N$_4$O$_3$Si$_3$Y$_2$ in #113 / r2SCAN+rVV10 / formation energy: -2.4 eV/atom
Ti8C7N in Fm-3m / r²SCAN / density: 4.97 g/cm³ / energy above competing phases: -4 meV/atom / cohesive energy: 7.10 eV/atom / states at Fermi level: 0.16 per eV per atom
InRuSc in #189 / r²SCAN / magnetic moment: 0.0 μB/atom
Sr4Ti3O10 in I4/mmm, interstitial Cl / the study of a defect (r2SCAN, against HSE06's band edges) / defect's formation energy in mid-gap, under the growth that favours it: 3.98 eV / interstitial's formation energy in mid-gap, from its element: 2.20 eV
Zr4NbTe4 in I4/m / r2SCAN+rVV10 / formation energy: -0.9 eV/atom
Ge$_3$LaTi(11$\bar{2}$0) surface in #194 / r²SCAN / work function: 4.2 eV
Mn$_5$O$_8$(100) surface in #12 / r²SCAN / ionization potential: 4.4 eV
LiO$_4$PRb$_2$ in #36 / r2SCAN+rVV10 / magnetic moment: 0.0 μB/atom
FePt in #166 / r²SCAN / density: 14.92 g/cm³ / energy above competing phases: 150 meV/atom / cohesive energy: 5.36 eV/atom / states at Fermi level: 0.76 per eV per atom [experiment: FePt (tetraferroplatinum, tetragonal, P4/mmm): density = 15.16 g/cm³]
LiSbZn in #186 / the study of doping limits (r2SCAN, against HSE06's band edges) / n-type doping limit below the conduction-band bottom: 0.83 eV / p-type doping limit above the valence-band top: -0.98 eV
Ag$_8$As$_7$MgSe$_{16}$ in #2 / r2SCANh / magnetic moment: 0.0 μB/atom
In$_2$La$_5$ in #72 / r²SCAN (remark: the magnetic order is undecided) / magnetic moment: 0.0 μB/atom
NNi$_2$(111) surface in #58 / r²SCAN / work function: 5.2 eV
zinc blende BeS(110) surface / band alignment in G0W0 (on r2SCAN's bands) / ionisation energy by G0W0: 7.87 eV / electron affinity by G0W0 at the most stable face: 3.00 eV
zinc blende AlN / derived from a search for surface states (r2SCAN) / share of the crystal's semilocal gap that the face keeps: 84 %
Ag$_2$AsCuO$_4$ in #1 / the study of doping limits (r2SCAN, against HSE06's band edges) / n-type doping limit below the conduction-band bottom: 0.04 eV / p-type doping limit above the valence-band top: -0.28 eV / lower doping limit: -0.28 eV